Calculated properties

MgCu2Cd [Fm-3m] was studied in LDA, where its lowest Γ-point phonon frequency excluding acoustic modes (imaginary reported as negative) equals 120.4 1/cm.